DFT (r2SCAN) run on amorphous InGaZnO4 (cooled at 3 K/ps), O atom (bonded to 2 Ga and 1 Zn; 3.31 Å from the defect) at an O vacancy (charge 0; the missing O was bonded to 1 In, 1 Ga and 2 Zn; nearest metals Ga at 1.7 Å, Zn at 1.7 Å, In at 2.6 Å, Zn at 2.8 Å and Ga at 3.7 Å) (remark: not checked against measurements; a learned potential made the glass; with the core hole its sign may differ) finished: initial-state chemical shift of the O 1s binding energy from its mean in the defect-free film = 0.42 eV, O 1s binding energy shift in the initial-state approximation, relative to the same atom without the defect = 0.19 eV